First-principles data

Ni–ring bond cleavage in Ni(cyclo[CCHCHCHCH])(NO)* on Ni(111) to give adsorbed Ni(NO) and adsorbed cyclo[CCHCHCHCH] by harmonic transition-state theory on rev-vdW-DF2 (remark: this method missed its lab check on barriers; a ligand is bound by another atom than usual; close to its periodic image, so may depend on the cell's size) => log10 of the rate constant of the forward reaction in s⁻¹ at 200 °C -0.2, log10 of the rate constant of the forward reaction in s⁻¹ at 300 °C 2.1, log10 of the rate constant of the forward reaction in s⁻¹ at 400 °C 3.7, log₁₀(k_−1/s⁻¹), reverse step, per site with θ = 1 for each reacting adsorbate, T = 300 °C 11.5
clean Mo(110) surface, reaction Mo(CO)6 → Mo(CO)5* + CO* at a full inhibitor layer of (dimethylamino)trimethylsilane (bound by SiMe3(NMe2) → SiC5H14N* + ½ H2; 2.0 per nm²), lateral cell area: 1.54 nm² by rev-vdW-DF2//r²SCAN+rVV10 (remark: not checked against measurements; the inhibitors move aside, over an unknown barrier) => adsorbed-product state energy with respect to the isolated reactants -3.47 eV
Ge_Rh in Rh(111) (site depth 2.2 Å) by rev-vdW-DF2 (remark: this method missed its lab check on pure metals) => substitutional formation energy E_form (Ge supplied by solid germanium, Rh removed to solid rhodium) -0.82 eV, segregation energy E_seg with respect to the same type of site at a depth of 4.3 Å (negative if this site is favoured) -0.27 eV
reaction 3 Rh(Me-amd)(CO)2(g) + 4 SiH4(g) → Rh3Si4(s) + 9/4 HMe-amd(g) + 3/4 CH3NCCH2(g) + 3/4 HCN(g) + 6 CO(g) + 8 H2(g), HMe-amd: N,N'-dimethylacetamidine, Me-amd: N,N'-dimethylacetamidinate by r²SCAN+rVV10//rev-vdW-DF2 (remark: this method missed its lab check, putting depositions too far uphill) => ΔE_rxn (electronic) -0.06 eV, Gibbs reaction energy at 200 °C, all gases at 1 bar each -7.13 eV, Gibbs reaction energy at 300 °C, all gases at 1 bar each -8.45 eV, Gibbs reaction energy at 400 °C, all gases at 1 bar each -9.79 eV
zinc-blende BP, interstitial Si, charge q = 0, n_def = 1×10²⁰ cm⁻³ by HSE06 (partly with r²SCAN force constants) + T-matrix and Boltzmann transport (remark: the same calculation in r2SCAN missed its lab check; from a small supercell, whose images affect the defect strongly) => average phonon-defect scattering rate at 1.5 THz due to force-constant changes only 0.095 ns⁻¹, average phonon-defect scattering rate at 2 THz due to force-constant changes only 0.32 ns⁻¹, average phonon-defect scattering rate at 3 THz due to force-constant changes only 2.1 ns⁻¹, average phonon-defect scattering rate at 4 THz due to force-constant changes only 10 ns⁻¹, average phonon-defect scattering rate at 6 THz due to force-constant changes only 170 ns⁻¹, average phonon-defect scattering rate at 8 THz due to force-constant changes only 120 ns⁻¹
butanal adsorbed on TiN(111), with a full layer of O in the places of the next N, coverage 1.08 per nm², intact by vdW-DF2 (remark: not checked against measurements; an idealized termination; a bond of the surface opens) => E_ads (negative for stable adsorption) -1.39 eV
amorphous HfO2 with 6.7 OH per nm², 1,2-ethanedithiol adsorbed, 1.19 nm² cell by optB88-vdW//r²SCAN+rVV10 (remark: not checked against measurements; one patch of a glass that a learned potential made) => adsorption energy for molecular (undissociated) adsorption, negative if favorable -1.27 eV
dissociation of adsorbed SiBr2N(CH3)2 into adsorbed N(CH3)2 and SiBr2 on Si-terminated hexagonal MoSi2(10-11) by harmonic transition-state theory on optB88-vdW//rev-vdW-DF2 (remark: the same calculation in rev-vdW-DF2 missed its lab check on barriers; the saddle has no imaginary mode on a rigid slab; the barrier may be too low, as DFT didn't follow the whole path) => log10 of the rate constant of the forward reaction in s⁻¹ at 200 °C 9.4, log10 of the rate constant of the forward reaction in s⁻¹ at 300 °C 10.1, log10 of the rate constant of the forward reaction in s⁻¹ at 400 °C 10.6, log₁₀(k_−1/s⁻¹), reverse step, per site with θ = 1 for each reacting adsorbate, T = 300 °C 7.0
rutile TiO2 with 2 Sc for Ti and 1 O vacancy in 8 formula units, lowest arrangement found, (101) film clamped to the lattice of SnO2, space group P1, the ideal rutile cell's axes by PBEsol (remark: not checked against measurements) => cell length a 4.756 angstrom, unit cell parameter b 4.772 angstrom, c-axis length 3.021 angstrom, volume per formula unit 34.16 Å3, largest absolute difference between a cell angle and 90° 4.0 degrees
single gas-phase pair of neutral Ca and Pt atoms, most stable electronic state found, E = 0 for the dissociated atoms by scalar-relativistic Hartree-Fock (remark: not checked against measurements; lacks spin-orbit coupling, which matters here) => E_int at R = 1 Å 149.3 eV, E_int at R = 1.1 Å 94.56 eV, E_int at R = 1.2 Å 60.36 eV, E_int at R = 1.3 Å 38.52 eV, E_int at R = 1.4 Å 24.53 eV, E_int at R = 1.5 Å 15.50 eV
Si in Fd-3m, slip by 1/2[1-10] on (111), in the shuffle set, with 10×10²⁰ free electrons per cm³ by LDA on r²SCAN geometries (remark: not checked against measurements) => γ_usf, relaxed parallel as well as perpendicular to the slip plane 1253 mJ/m²
initially bare AlN(10-10), after adsorbing 9.7 HBr per nm², 0.93 nm² cell by HSE06//r²SCAN+rVV10 (remark: a rebuilt layer, which a real surface needn't reach) => highest occupied state of the slab's upper half relative to the vacuum level -8.20 eV, vacuum-referenced CBM projected on the upper half of the slab -3.41 eV
LuGa3 in Pm-3m, r2SCAN structure by LAK => ρλ at constant λ 9.23 ×10⁻¹⁶ Ω m²
gas-phase dissociative ionization e⁻ + EtCp → C7H8⁺ (SMILES CCC1=CC=C[C]1) + H + 2 e⁻, parent molecule: ethylcyclopentadienyl radical by r²SCAN-D4//ωB97X-D3(BJ) (remark: not checked against measurements; a ground state's spin is unsure) => minimum energy thermochemically required for the reaction at 0 K 12.57 eV
bare C54-TiSi2(001), reaction [C4H9O3P]H* + MoCl5 → [C4H9O3P]MoCl4* + HCl at a full inhibitor layer of butylphosphonic acid (bound by BuPO3H2 → PC4H10O3* + H*; 3.8 per nm²), 1.57 nm² cell, gas at 10 Pa by transition-state theory on r²SCAN+rVV10 (remark: not checked against measurements; each molecule is taken to wait as the bound ion; from a constrained structure, not a true saddle; the constraint may raise the top; the products lie above the transition state; the slab has a lower form; with estimated vibrations) => log10 of the reactive sticking coefficient at 400 °C -2.0
Ru(0001) surface covered by disordered RuO2 with 3.8 OH/nm² (Ru native-oxide model), reaction O-H* + SiMe2(NMe2)2 → O-SiMe2(NMe2)* + HNMe2 (SiMe2(NMe2)2 = bis(dimethylamino)dimethylsilane), lateral cell area: 1.57 nm² by RPBE//r²SCAN+rVV10 (remark: not checked against measurements; its electronic state is in doubt; one patch of a glass that a learned potential made; the gaseous product is hardly bound there) => adsorbed-product state energy with respect to the isolated reactants 1.43 eV
α-cristobalite SiO2(101) with 4.9 single silanols per nm², reaction O-SiH2I* + H2O → O-SiH2(OH)* + HI (co-reactant's ligand exchange; following O-H* + SiH2I2 → O-SiH2I* + HI; the grafted Si is bonded to one O of the surface), 1.63 nm² cell by RPBE//r²SCAN+rVV10 (remark: r2SCAN+rVV10 missed its lab check on barriers; the saddle covers only part of the step) => transition-state energy relative to the adsorbed state 0.77 eV, transition state energy with respect to the isolated reactants 0.40 eV, backward barrier from an intermediate 0.66 eV
indium gallium oxide (amorphous, 1 In per 1 Ga), O atom (bonded to 2 In and 2 Ga; 3.60 Å from the defect) at an O vacancy (charge +2; the missing O was bonded to 1 In and 2 Ga; nearest metals Ga at 1.8 Å, In at 2.3 Å, Ga at 2.7 Å, Ga at 2.8 Å and In at 3.2 Å) by HSE06 on r²SCAN geometries (remark: such values missed their lab check; a learned potential made the glass; includes a lasting rearrangement of the glass) => nuclear quadrupole coupling constant C_Q of ¹⁷O 2.67 MHz
H-covered Si(110), neutral Bi atom on Si's site, 1.25 nm² slab cell by rev-vdW-DF2//r²SCAN+rVV10 (remark: r2SCAN+rVV10 missed its lab check) => energy change on moving the atom from the sixth layer to the top layer 0.04 eV, segregation energy from the sixth atomic layer to the second atomic layer, negative if favourable -0.01 eV, segregation energy from the 6th to the 3rd atomic layer, negative if favorable 0.00 eV, E_seg, 6th → 4th layer (negative if favorable) -0.02 eV, segregation energy from the sixth atomic layer to the top atomic layer, with that site's H gone to the gas as ½ H2 (negative if favourable) -1.53 eV
second transition state for cleavage of the Ge–Si bond in the SiGe cluster model GeH(GeH3)2-SiH3 by HF2⁻ in water, 3 further explicit waters, etchant at 1 mol/L, direct path with no adduct; at this point: Ge-O forms and 2 H transfers by B3LYP-D4/C-PCM => d(Ge–Si) for the bond to the leaving group 4.652 angstrom, magnitude of the imaginary frequency ν‡ 513 cm-1, Ge-O distance (forming bond) 2.723 angstrom, forming bond–leaving group bond angle 40 degrees
Sc adatom on Al/Sc-terminated C15 Al2Sc(110), most stable termination, unreconstructed by r2SCAN (remark: this method missed its lab check on pure metals' adatoms; its lowest form is Sc on Al's site plus Al adatom; a lower path may exist; no saddle was resolved above the path's highest minimum; the saddle point is unconfirmed; uses lower magnetic states in which it wasn't relaxed; this ideal face wouldn't be stable in equilibrium) => migration barrier perpendicular to [-110] 2.14 eV, Arrhenius activation energy for diffusion (formation + migration) at right angles to [-110], stoichiometric material at 300 °C 2.72 eV, ΔE_mig (⊥ [-110], relative to lowest metastable state on path) 1.72 eV
gaseous RhO(OH)2⁻, singlet, anion of: dihydroxooxorhodium by PBE0-D3(BJ)//ωB97X-D3(BJ) (remark: a ground state's spin is unsure) => relative electronic energy of the triplet (singlet = 0) -0.02 eV
gaseous GaH2Ph, name: dihydrido(phenyl)gallium by binary-encounter-Bethe (BEB) theory on Hartree-Fock orbitals with an ωB97M-V threshold (remark: not checked against measurements) => electron-impact TICS at 10 eV 0.272 Å², electron-impact TICS at 12 eV 1.13 Å², electron-impact TICS at 15 eV 2.93 Å², electron-impact TICS at 20 eV 6.32 Å², electron-impact TICS at 30 eV 11.3 Å², electron-impact TICS at 50 eV 15.3 Å²
(0001) face of ruthenium with 0.25 monolayer of atomic oxygen in a (2×2) superstructure on threefold hcp sites, reaction Pt(MeCp)Me3 → Pt(MeCp)Me2* + Me* (dissociative adsorption), 1.01 nm² slab cell by transition-state theory on rev-vdW-DF2//r²SCAN+rVV10 (remark: r2SCAN+rVV10 missed its lab check on barriers; a higher saddle may lie on the way) => log10 of the surface reaction rate constant in s⁻¹, starting from the adsorbed state, at 100 °C 5.5, log10 of the surface reaction rate constant in s⁻¹, starting from the adsorbed state, at 200 °C 7.1, log10 of the surface reaction rate constant in s⁻¹, starting from the adsorbed state, at 300 °C 8.1, log10 of the surface reaction rate constant in s⁻¹, starting from the adsorbed state, at 400 °C 8.8